{"compound": "gas-phase reaction Ru(CO)3(tBu-dad) → Ru(CO)3 + tBu-dad", "system": "tBu-dad: 1,4-di-tert-butyl-1,4-diazabutadiene", "method": "a collision-limit estimate on ωB97M(2)//PBE0-D3(BJ)", "remark": "not checked against measurements", "log10 of an upper bound on the high-pressure rate constant in s⁻¹ (200 °C)": -9.9, "log10 of an upper bound on the high-pressure rate constant in s⁻¹ (300 °C)": -4.4, "log10 of an upper bound on the high-pressure rate constant in s⁻¹ (400 °C)": -0.7}
{"compound": "the gas-phase reaction B(SiH3)Cl2 → BCl2 + SiH3", "method": "a collision-limit estimate on PBE0-D3(BJ)", "remark": "not checked against measurements", "log10 of an upper bound on the high-pressure rate constant in s⁻¹ (200 °C)": -20.6, "log10 of an upper bound on the high-pressure rate constant in s⁻¹ (300 °C)": -14.0, "log10 of an upper bound on the high-pressure rate constant in s⁻¹ (400 °C)": -9.3}
{"compound": "gas-phase reaction In(iPr-fmd)3 → In(iPr-fmd)2 + iPr-fmd", "system": "iPr-fmd: N,N'-diisopropylformamidinato", "method": "a collision-limit estimate on r²SCAN-D4//PBE0-D3(BJ)", "remark": "not checked against measurements", "log10 of an upper bound on the high-pressure rate constant in s⁻¹ (200 °C)": -12.1, "log10 of an upper bound on the high-pressure rate constant in s⁻¹ (300 °C)": -5.9, "log10 of an upper bound on the high-pressure rate constant in s⁻¹ (400 °C)": -1.6}
{"compound": "the gas-phase reaction PbEt3 → PbEt2 + Et", "method": "a collision-limit estimate on CCSD(T)//PBE0-D3(BJ)", "remark": "not checked against measurements", "log10 of an upper bound on the high-pressure rate constant in s⁻¹ (200 °C)": 9.5, "log10 of an upper bound on the high-pressure rate constant in s⁻¹ (300 °C)": 11.2, "log10 of an upper bound on the high-pressure rate constant in s⁻¹ (400 °C)": 12.4}
{"compound": "gas-phase reaction [La(NH2)3]2 → 2 La(NH2)3", "method": "a collision-limit estimate on CCSD(T)//PBE0-D3(BJ)", "remark": "not checked against measurements", "log10 of an upper bound on the high-pressure rate constant in s⁻¹ (200 °C)": -8.4, "log10 of an upper bound on the high-pressure rate constant in s⁻¹ (300 °C)": -3.6, "log10 of an upper bound on the high-pressure rate constant in s⁻¹ (400 °C)": -0.2}
{"compound": "the gas-phase reaction MgCpF → MgCp + F", "method": "a collision-limit estimate on CCSD(T)//PBE0-D3(BJ)", "remark": "not checked against measurements", "log10 of an upper bound on the high-pressure rate constant in s⁻¹ (200 °C)": -48.3, "log10 of an upper bound on the high-pressure rate constant in s⁻¹ (300 °C)": -37.0, "log10 of an upper bound on the high-pressure rate constant in s⁻¹ (400 °C)": -29.0}
{"compound": "gas-phase reaction S(NEtMe)2 → S(NEtMe) + NEtMe", "method": "a collision-limit estimate on r²SCAN-D4//PBE0-D3(BJ)", "remark": "not checked against measurements", "log10 of an upper bound on the high-pressure rate constant in s⁻¹ (200 °C)": 1.9, "log10 of an upper bound on the high-pressure rate constant in s⁻¹ (300 °C)": 5.2, "log10 of an upper bound on the high-pressure rate constant in s⁻¹ (400 °C)": 7.4}
{"compound": "gas-phase reaction TiCl3I → TiCl3 + I", "method": "a collision-limit estimate on PBE0-D3(BJ)", "remark": "not checked against measurements", "log10 of an upper bound on the high-pressure rate constant in s⁻¹ (200 °C)": -8.1, "log10 of an upper bound on the high-pressure rate constant in s⁻¹ (300 °C)": -3.8, "log10 of an upper bound on the high-pressure rate constant in s⁻¹ (400 °C)": -0.8}